First-principles data

monoclinic Cu3InO6Y2 (C2/m, monoclinic) was studied in LDA+U (remark: doubtful: it includes the strain energy of another functional's geometry), where its energy of mixing from YCuO2 and InCuO2 in the R-3m structure equals 27.05 meV/atom.